Computed values

crystal & space group & system & functional & remark & result \\
\hline
Ga$_2$Al$_3$As$_3$Sb$_2$ & I-4m2, No. 119 & - & PBEsol & - & mean electron effective mass 0.07 electron masses \\
NaSr$_3$Sb$_2$H(100) & Immm, No. 71 & slab thickness = 11.8 Å & r2SCAN+SOC & doubtful: it includes the strain energy of another functional's geometry & surface energy 0.9 J/m² \\
Nb8Au & I4/mmm & (100) surface, 19.3 Å film & r2SCAN+SOC & - & density of states within about 0.2 eV of the Fermi level 1.013 states/eV per atom \\
ScNbP & Pnma, No. 62 & - & vdW-DF3-opt1 & doubtful: it includes the strain energy of another functional's geometry & formation energy -1.1 eV per atom \\
CaNbPd$_6$ & P4/mmm, No. 123 & La$_\text{Ca}$ center, 1/4 substitution & PBEsol & doubtful & substitution energy -1.0 eV \\
ZnGa4GeN6 & Cm & neutral Ga vacancy (site 2 of 2), 36-atom cell & r²SCAN & - & net spin moment of the cell 3 μB; largest spin moment on one atom 0.660 μB \\
YLu$_3$S$_4$Te$_2$ & C2, No. 5 & - & PET-OMat-S (machine-learned potential) & - & formation energy -1.8 eV per atom \\
ordered MoS$_{1.5}$Te$_{0.5}$ & - & vanadium dopant on a molybdenum site (next to 4 S and 2 Te) in a sheet, 1/12 substitution & r²SCAN & doubtful & ionization potential 6.1 eV \\